Relaxed structures from a DFT study of Fe on W's site at the ⟨100⟩ edge dislocation in W (Im-3m)

They can include metastable forms and reference structures, such as a clean host or a free molecule. Learned potentials proposed many of the starting structures, and made any amorphous part.

The defect in the dipole's cell (FeW587), relaxed in PBEsol with the first 380 atoms held:
588
Lattice="33.445 0 0 0.0809 31.2054 2.2307 0 0 8.9226" pbc="T T T"
W 2.45 0.112 2.232
W 15.821 0.064 2.232
W 5.795 0.27 2.232
W 12.425 0.322 2.232
W 9.115 0.389 2.233
W 24.232 1.835 2.231
W 20.968 1.888 2.232
W 27.504 1.912 2.231
W 30.802 2.045 2.232
W 17.658 2.068 2.232
W 0.664 2.185 2.232
W 3.999 2.333 2.232
W 14.274 2.309 2.232
W 7.396 2.539 2.232
W 10.779 2.627 2.232
W 22.636 4.068 2.231
W 25.859 4.076 2.231
W 19.402 4.161 2.232
W 29.096 4.163 2.231
W 16.137 4.323 2.232
W 32.348 4.284 2.231
W 2.171 4.414 2.232
W 12.809 4.541 2.233
W 5.481 4.56 2.232
W 8.957 4.834 2.232
W 21.084 6.326 2.231
W 24.266 6.288 2.231
W 27.449 6.329 2.231
W 17.896 6.437 2.232
W 30.641 6.422 2.231
W 0.392 6.541 2.232
W 14.69 6.59 2.232
W 3.595 6.667 2.232
W 11.393 6.681 2.233
W 6.807 6.814 2.232
W 22.718 8.534 2.231
W 25.854 8.534 2.232
W 19.59 8.608 2.232
W 28.993 8.598 2.231
W 16.487 8.743 2.232
W 32.126 8.707 2.232
W 1.792 8.837 2.232
W 13.454 8.913 2.232
W 4.85 8.987 2.232
W 7.802 9.185 2.233
W 10.563 9.183 2.232
W 21.205 10.814 2.231
W 24.3 10.77 2.231
W 27.401 10.803 2.231
W 18.135 10.932 2.232
W 30.495 10.9 2.231
W 0.12 11.032 2.232
W 15.109 11.109 2.232
W 3.159 11.185 2.232
W 12.132 11.34 2.232
W 6.156 11.366 2.233
W 9.147 11.52 2.232
W 31.969 13.237 2.232
W 16.683 13.304 2.232
W 1.557 13.392 2.232
W 13.679 13.516 2.232
W 4.576 13.559 2.232
W 7.603 13.698 2.233
W 10.657 13.694 2.232
W 33.437 15.603 2.232
W 3.022 15.76 2.233
W 6.063 15.893 2.233
W 9.124 15.944 2.233
W 12.184 15.875 2.233
W 1.46 17.969 2.232
W 4.512 18.101 2.233
W 13.72 18.072 2.232
W 7.584 18.179 2.233
W 10.661 18.172 2.233
W 2.935 20.306 2.233
W 6.028 20.403 2.233
W 9.13 20.437 2.233
W 12.224 20.392 2.233
W 4.436 22.608 2.233
W 7.576 22.673 2.232
W 10.712 22.672 2.233
W 2.789 24.784 2.233
W 5.981 24.877 2.233
W 9.164 24.918 2.233
W 12.345 24.88 2.233
W 1.082 26.922 2.233
W 4.334 27.044 2.233
W 14.027 27.045 2.232
W 7.571 27.131 2.233
W 10.794 27.138 2.233
W 32.765 29.021 2.232
W 15.771 29.138 2.232
W 2.628 29.161 2.232
W 5.926 29.295 2.233
W 12.462 29.318 2.232
W 9.198 29.371 2.233
W 17.608 31.142 2.232
W 30.98 31.095 2.232
W 0.782 0.036 4.463
W 4.119 0.189 4.463
W 14.101 0.205 4.463
W 7.46 0.346 4.463
W 10.766 0.388 4.463
W 22.601 1.844 4.462
W 25.863 1.861 4.462
W 19.317 1.969 4.462
W 29.15 1.976 4.462
W 32.454 2.115 4.462
W 15.971 2.182 4.463
W 2.324 2.257 4.463
W 5.684 2.424 4.463
W 12.457 2.529 4.462
W 9.075 2.605 4.463
W 21.022 4.102 4.462
W 24.245 4.059 4.462
W 27.475 4.113 4.462
W 17.77 4.238 4.462
W 30.719 4.221 4.462
W 0.532 4.348 4.462
W 14.488 4.428 4.463
W 3.808 4.481 4.462
W 7.179 4.674 4.463
W 10.594 4.912 4.462
W 22.674 6.297 4.462
W 25.855 6.3 4.462
W 19.489 6.374 4.462
W 29.042 6.37 4.462
W 16.29 6.512 4.463
W 32.237 6.48 4.462
W 1.988 6.603 4.462
W 5.187 6.731 4.463
W 13.061 6.655 4.463
W 8.479 6.904 4.462
W 24.284 8.525 4.462
W 21.151 8.563 4.462
W 27.423 8.559 4.462
W 30.56 8.65 4.462
W 18.032 8.67 4.462
W 0.24 8.77 4.463
W 14.951 8.826 4.463
W 3.329 8.908 4.463
W 11.968 9.009 4.462
W 6.335 9.067 4.464
W 9.197 9.36 4.463
W 22.75 10.782 4.462
W 25.85 10.777 4.462
W 28.95 10.845 4.462
W 19.666 10.865 4.462
W 16.614 11.014 4.463
W 32.033 10.962 4.462
W 1.644 11.107 4.463
W 13.614 11.212 4.463
W 4.661 11.273 4.463
W 7.637 11.475 4.463
W 10.658 11.481 4.463
W 0.043 13.313 4.463
W 15.179 13.408 4.463
W 3.068 13.475 4.463
W 6.085 13.639 4.463
W 12.176 13.619 4.463
W 9.13 13.722 4.463
W 1.507 15.683 4.463
W 4.54 15.831 4.463
W 13.7 15.797 4.463
W 7.59 15.933 4.464
W 10.656 15.926 4.463
W 2.984 18.04 4.463
W 12.194 18.133 4.463
W 6.046 18.15 4.464
W 9.123 18.187 4.464
W 4.48 20.361 4.463
W 7.579 20.429 4.463
W 10.68 20.424 4.464
W 2.869 22.557 4.463
W 6.007 22.647 4.463
W 12.279 22.643 4.463
W 9.146 22.681 4.463
W 4.387 24.836 4.464
W 7.574 24.906 4.463
W 10.756 24.91 4.463
W 2.711 26.986 4.463
W 5.955 27.093 4.463
W 9.185 27.148 4.463
W 12.408 27.104 4.463
W 0.975 29.091 4.463
W 4.28 29.231 4.463
W 14.113 29.237 4.463
W 7.566 29.345 4.463
W 10.829 29.363 4.463
W 32.647 31.17 4.463
W 2.45 0.112 6.693
W 15.821 0.064 6.694
W 5.795 0.27 6.694
W 12.425 0.322 6.694
W 9.115 0.389 6.694
W 24.232 1.835 6.693
W 20.968 1.888 6.693
W 27.504 1.912 6.693
W 30.802 2.045 6.693
W 17.658 2.068 6.693
W 0.664 2.185 6.693
W 3.999 2.333 6.693
W 14.274 2.309 6.694
W 7.396 2.539 6.694
W 10.779 2.627 6.694
W 22.636 4.068 6.693
W 25.859 4.076 6.693
W 19.402 4.161 6.693
W 29.096 4.163 6.693
W 16.137 4.323 6.693
W 32.348 4.284 6.693
W 2.171 4.414 6.693
W 12.809 4.541 6.694
W 5.481 4.56 6.694
W 8.957 4.834 6.694
W 21.084 6.326 6.693
W 24.266 6.288 6.693
W 27.449 6.329 6.693
W 17.896 6.437 6.693
W 30.641 6.422 6.693
W 0.392 6.541 6.693
W 14.69 6.59 6.693
W 3.595 6.667 6.693
W 11.393 6.681 6.694
W 6.807 6.814 6.693
W 22.718 8.534 6.693
W 25.854 8.534 6.693
W 19.59 8.608 6.693
W 28.993 8.598 6.693
W 16.487 8.743 6.693
W 32.126 8.707 6.693
W 1.792 8.837 6.693
W 13.454 8.913 6.693
W 4.85 8.987 6.694
W 7.802 9.185 6.694
W 10.563 9.183 6.694
W 21.205 10.814 6.693
W 24.3 10.77 6.692
W 27.401 10.803 6.693
W 18.135 10.932 6.693
W 30.495 10.9 6.693
W 0.12 11.032 6.693
W 15.109 11.109 6.693
W 3.159 11.185 6.693
W 12.132 11.34 6.693
W 6.156 11.366 6.694
W 9.147 11.52 6.694
W 31.969 13.237 6.693
W 16.683 13.304 6.693
W 1.557 13.392 6.693
W 13.679 13.516 6.694
W 4.576 13.559 6.694
W 7.603 13.698 6.694
W 10.657 13.694 6.694
W 33.437 15.603 6.694
W 3.022 15.76 6.694
W 6.063 15.893 6.694
W 9.124 15.944 6.694
W 12.184 15.875 6.694
W 1.46 17.969 6.694
W 4.512 18.101 6.694
W 13.72 18.072 6.694
W 7.584 18.179 6.694
W 10.661 18.172 6.694
W 2.935 20.306 6.694
W 6.028 20.403 6.694
W 9.13 20.437 6.694
W 12.224 20.392 6.694
W 4.436 22.608 6.694
W 7.576 22.673 6.694
W 10.712 22.672 6.694
W 2.789 24.784 6.694
W 5.981 24.877 6.694
W 9.164 24.918 6.694
W 12.345 24.88 6.694
W 1.082 26.922 6.694
W 4.334 27.044 6.694
W 14.027 27.045 6.694
W 7.571 27.131 6.694
W 10.794 27.138 6.694
W 32.765 29.021 6.693
W 15.771 29.138 6.694
W 2.628 29.161 6.694
W 5.926 29.295 6.694
W 12.462 29.318 6.694
W 9.198 29.371 6.694
W 17.608 31.142 6.693
W 30.98 31.095 6.693
W 0.782 0.036 8.924
W 4.119 0.189 8.924
W 14.101 0.205 8.925
W 7.46 0.346 8.925
W 10.766 0.388 8.925
W 22.601 1.844 8.924
W 25.863 1.861 8.924
W 19.317 1.969 8.924
W 29.15 1.976 8.924
W 32.454 2.115 8.924
W 15.971 2.182 8.924
W 2.324 2.257 8.924
W 5.684 2.424 8.925
W 12.457 2.529 8.924
W 9.075 2.605 8.925
W 21.022 4.102 8.924
W 24.245 4.059 8.924
W 27.475 4.113 8.924
W 17.77 4.238 8.924
W 30.719 4.221 8.924
W 0.532 4.348 8.924
W 14.488 4.428 8.925
W 3.808 4.481 8.924
W 7.179 4.674 8.924
W 10.594 4.912 8.924
W 22.674 6.297 8.924
W 25.855 6.3 8.924
W 19.489 6.374 8.924
W 29.042 6.37 8.923
W 16.29 6.512 8.924
W 32.237 6.48 8.924
W 1.988 6.603 8.924
W 5.187 6.731 8.925
W 13.061 6.655 8.925
W 8.479 6.904 8.924
W 24.284 8.525 8.924
W 21.151 8.563 8.924
W 27.423 8.559 8.924
W 30.56 8.65 8.924
W 18.032 8.67 8.924
W 0.24 8.77 8.924
W 14.951 8.826 8.924
W 3.329 8.908 8.924
W 11.968 9.009 8.924
W 6.335 9.067 8.925
W 9.196 9.36 8.925
W 22.75 10.782 8.924
W 25.85 10.777 8.924
W 28.95 10.845 8.924
W 19.666 10.865 8.924
W 16.614 11.014 8.925
W 32.033 10.962 8.924
W 1.644 11.107 8.925
W 13.614 11.212 8.924
W 4.661 11.273 8.925
W 7.637 11.475 8.925
W 10.658 11.481 8.925
W 0.043 13.313 8.925
W 15.179 13.408 8.924
W 3.068 13.475 8.924
W 6.085 13.639 8.925
W 12.176 13.619 8.925
W 9.13 13.722 8.925
W 1.507 15.683 8.924
W 4.54 15.831 8.924
W 13.7 15.797 8.924
W 7.59 15.933 8.924
W 10.656 15.926 8.924
W 2.984 18.04 8.924
W 12.194 18.133 8.924
W 6.046 18.15 8.924
W 9.123 18.187 8.924
W 4.48 20.361 8.924
W 7.579 20.429 8.924
W 10.68 20.424 8.924
W 2.869 22.557 8.924
W 6.007 22.647 8.924
W 12.279 22.643 8.924
W 9.146 22.681 8.924
W 4.387 24.836 8.924
W 7.574 24.906 8.924
W 10.756 24.91 8.924
W 2.711 26.986 8.924
W 5.955 27.093 8.924
W 9.185 27.148 8.924
W 12.408 27.104 8.924
W 0.975 29.091 8.924
W 4.28 29.231 8.924
W 14.113 29.237 8.924
W 7.566 29.345 8.924
W 10.829 29.363 8.924
W 32.647 31.17 8.924
W 22.768 13.037 2.231
W 25.845 13.028 2.231
W 19.711 13.14 2.231
W 28.917 13.106 2.231
W 21.247 15.34 2.232
W 24.305 15.266 2.232
W 27.367 15.311 2.232
W 30.408 15.446 2.232
W 18.223 15.513 2.231
W 15.212 15.706 2.232
W 22.775 17.526 2.229
W 25.827 17.509 2.23
W 28.852 17.648 2.232
W 19.762 17.711 2.231
W 31.871 17.817 2.232
W 16.755 17.911 2.232
W 24.291 19.693 2.213
W 27.27 19.836 2.226
W 21.328 19.901 2.224
W 30.265 20.023 2.231
W 18.342 20.111 2.231
W 33.306 20.177 2.232
W 15.304 20.278 2.232
W 25.608 22.009 2.207
W 22.947 22.074 2.174
W 28.552 22.22 2.232
W 20.03 22.305 2.232
W 31.624 22.372 2.233
W 1.298 22.5 2.231
W 16.964 22.466 2.232
W 13.846 22.598 2.231
W 26.575 24.374 2.218
W 22.035 24.523 2.235
W 29.813 24.537 2.232
W 18.752 24.617 2.232
W 33.029 24.666 2.232
W 15.538 24.767 2.232
W 24.457 26.355 2.227
W 27.921 26.632 2.226
W 20.617 26.674 2.23
W 31.247 26.789 2.231
W 17.295 26.882 2.231
W 22.649 28.577 2.231
W 26.023 28.654 2.227
W 19.155 28.899 2.23
W 29.417 28.865 2.23
W 24.314 30.815 2.231
W 21.004 30.886 2.232
W 27.63 30.93 2.229
W 24.306 13.02 4.462
W 21.235 13.076 4.462
W 27.383 13.056 4.462
W 18.193 13.216 4.462
W 30.446 13.166 4.462
W 22.773 15.285 4.462
W 25.838 15.273 4.462
W 19.732 15.42 4.462
W 28.89 15.375 4.462
W 31.923 15.524 4.463
W 16.718 15.609 4.462
W 24.301 17.491 4.462
W 21.26 17.6 4.462
W 27.344 17.564 4.462
W 30.361 17.733 4.462
W 18.26 17.812 4.462
W 33.386 17.896 4.462
W 15.243 18 4.463
W 22.782 19.733 4.462
W 25.796 19.726 4.462
W 28.764 19.936 4.462
W 19.842 20.017 4.463
W 31.781 20.102 4.462
W 1.394 20.245 4.463
W 16.83 20.198 4.462
W 13.769 20.342 4.463
W 24.243 21.819 4.462
W 27.085 22.137 4.461
W 21.51 22.229 4.463
W 30.092 22.299 4.462
W 18.502 22.387 4.463
W 33.184 22.439 4.463
W 15.408 22.537 4.463
W 24.929 24.289 4.463
W 28.219 24.473 4.462
W 20.373 24.559 4.462
W 31.426 24.604 4.463
W 1.187 24.727 4.463
W 17.147 24.694 4.462
W 13.943 24.832 4.463
W 22.833 26.29 4.463
W 26.231 26.521 4.462
W 29.604 26.722 4.462
W 18.942 26.782 4.462
W 32.891 26.858 4.463
W 15.661 26.967 4.463
W 24.351 28.597 4.462
W 20.971 28.681 4.463
W 27.735 28.775 4.462
W 31.097 28.946 4.462
W 17.457 29.025 4.462
W 22.663 30.818 4.462
W 25.967 30.856 4.462
W 19.328 31.001 4.462
W 29.306 31.013 4.462
W 22.768 13.037 6.693
W 25.844 13.028 6.693
W 19.711 13.14 6.693
W 28.917 13.106 6.693
W 21.247 15.34 6.692
W 24.305 15.266 6.692
W 27.367 15.311 6.692
W 30.408 15.446 6.693
W 18.223 15.513 6.694
W 15.212 15.706 6.693
W 22.775 17.526 6.696
W 25.827 17.509 6.694
W 28.852 17.648 6.693
W 19.762 17.711 6.693
W 31.871 17.817 6.693
W 16.755 17.911 6.693
W 24.291 19.694 6.711
W 27.27 19.836 6.698
W 21.328 19.901 6.701
W 30.265 20.023 6.694
W 18.342 20.111 6.694
W 33.306 20.177 6.693
W 15.304 20.278 6.693
W 25.608 22.009 6.716
W 28.552 22.221 6.692
W 20.03 22.305 6.693
W 31.624 22.371 6.693
W 1.298 22.5 6.694
W 16.964 22.466 6.692
W 13.846 22.598 6.694
W 26.575 24.374 6.707
W 22.035 24.523 6.688
W 29.813 24.537 6.694
W 18.751 24.617 6.693
W 33.029 24.666 6.693
W 15.538 24.767 6.693
W 24.457 26.355 6.698
W 27.922 26.632 6.698
W 20.617 26.674 6.693
W 31.247 26.789 6.694
W 17.295 26.882 6.693
W 22.649 28.577 6.693
W 26.023 28.655 6.697
W 19.154 28.899 6.694
W 29.417 28.866 6.695
W 24.314 30.815 6.693
W 21.004 30.886 6.693
W 27.63 30.93 6.695
W 22.948 22.076 6.75
W 24.306 13.021 8.923
W 21.235 13.078 8.923
W 27.383 13.056 8.923
W 18.193 13.217 8.924
W 30.446 13.167 8.924
W 22.773 15.287 8.923
W 25.838 15.274 8.923
W 19.734 15.424 8.923
W 28.889 15.375 8.923
W 31.922 15.525 8.924
W 16.718 15.61 8.924
W 24.299 17.492 8.923
W 21.263 17.608 8.923
W 27.345 17.561 8.923
W 30.361 17.733 8.924
W 18.26 17.813 8.924
W 33.386 17.896 8.924
W 15.243 17.999 8.924
W 25.788 19.738 8.923
W 22.793 19.777 8.923
W 28.761 19.938 8.923
W 19.842 20.021 8.924
W 31.78 20.104 8.924
W 1.394 20.246 8.924
W 16.831 20.201 8.924
W 13.769 20.343 8.924
Fe 24.315 21.693 8.923
W 27.033 22.131 8.923
W 21.573 22.236 8.924
W 30.074 22.299 8.924
W 18.522 22.388 8.924
W 33.18 22.439 8.924
W 15.413 22.536 8.924
W 24.77 24.122 8.924
W 28.21 24.464 8.924
W 20.373 24.551 8.923
W 31.426 24.601 8.924
W 1.188 24.727 8.924
W 17.146 24.693 8.924
W 13.943 24.831 8.924
W 22.825 26.274 8.925
W 26.167 26.461 8.924
W 29.6 26.715 8.924
W 18.943 26.777 8.923
W 32.89 26.857 8.924
W 15.662 26.966 8.924
W 24.346 28.591 8.923
W 20.974 28.681 8.924
W 27.712 28.755 8.923
W 31.095 28.945 8.924
W 17.459 29.024 8.924
W 22.664 30.817 8.923
W 25.966 30.855 8.924
W 19.329 31.002 8.924
W 29.303 31.01 8.924
